Computed values

## Pca2₁ ZrO₂ with 3.12% Sr on cation sites, compensated by vacancies on 1.56% of O sites, film constrained in plane to the (111) net of the polar phase, biaxially strained by -3%, own lowest-energy orientation, alloy modeled by one Zr₃₁SrO₆₃ SQS
r2SCAN+rVV10 results
cell volume divided by the number of cation sites: 32.98 Å^3
average in-plane stress (positive = tensile, negative = compressive): -12.2 GPa

## Sc/F co-substituted polar orthorhombic HfO₂, Sc at 3.12% of the cation sublattice and F at 1.56% of the anion sublattice, stress-free, Hf₃₁ScO₆₃F SQS supercell, one configuration
r2SCAN+rVV10 results
cell volume divided by the number of cation sites: 33.11 Å^3
average anion off-centering along the polar direction, relative to the fluorite sites: 0.286 Å

## h-BN-like Al₀.₆₇Sc₀.₃₃N with 8.33% Ga substitution on the cation sublattice, layers constrained to be planar, epitaxially strained to the (0001) plane of the wurtzite phase at -1% biaxial strain, single Al₂₈Sc₁₆Ga₄N₄₈ SQS
r2SCAN+rVV10 results
cell volume divided by the number of cation sites: 20.72 Å^3
lattice parameter ratio c/a: 1.416
average in-plane stress (positive = tensile, negative = compressive): -31.6 GPa

## polar orthorhombic (Pca2_1) HfO₂, La on 6.25% of cation sites, Al on 6.25% of cation sites, compensating O vacancies on 3.12% of O sites, zero stress, single Hf₂₈La₂Al₂O₆₂ SQS, lowest-energy unconstrained switching path found, 32 f.u. reversed
r2SCAN+rVV10 results
remark: the polar phase is strongly distorted
VTS per cation: 33.59 Å^3
calculated energy band gap (at the transition state): 4.03 eV